Calculated properties

1. lone Cu adatom on an Mo-doped Cu(111) surface (1/4 of top-layer sites substituted): transition-state theory on r2SCAN+rVV10 with PBEsol's prefactor (remark: not checked against measurements; the added element's arrangement is assumed; the prefactor is assumed, and may be tenfold off) exchange frequency per pathway with a surface atom at 250 °C 1.1e+07 s⁻¹
2. Ni monomer on Ta(100): transition-state theory on RPBE with r2SCAN+rVV10's prefactor (remark: the same calculation in r2SCAN+rVV10 missed its lab check on barriers; the prefactor is assumed, and may be tenfold off) exchange frequency per pathway with a surface atom at 25 °C 2.1e-18 s⁻¹, exchange frequency per pathway with a surface atom at 100 °C 2.4e-12 s⁻¹, exchange frequency per pathway with a surface atom at 250 °C 2e-05 s⁻¹, exchange frequency per pathway with a surface atom at 400 °C 0.14 s⁻¹
3. Ga monomer on Al(100): transition-state theory on PBEsol with r2SCAN+rVV10's prefactor (remark: the same calculation in r2SCAN+rVV10 missed its lab check on barriers; the prefactor is assumed, and may be tenfold off) exchange frequency per pathway with a surface atom at 25 °C 4.2e+07 s⁻¹, exchange frequency per pathway with a surface atom at 100 °C 4.2e+08 s⁻¹, exchange frequency per pathway with a surface atom at 250 °C 5.9e+09 s⁻¹, exchange frequency per pathway with a surface atom at 400 °C 2.5e+10 s⁻¹
4. Re monomer on Au(111): transition-state theory on PBEsol with r2SCAN+rVV10's prefactor (remark: the same calculation in r2SCAN+rVV10 missed its lab check on barriers; the prefactor is assumed, and may be tenfold off) exchange frequency per pathway with a surface atom at 25 °C 15000 s⁻¹, exchange frequency per pathway with a surface atom at 100 °C 640000 s⁻¹, exchange frequency per pathway with a surface atom at 250 °C 4.6e+07 s⁻¹, exchange frequency per pathway with a surface atom at 400 °C 4.9e+08 s⁻¹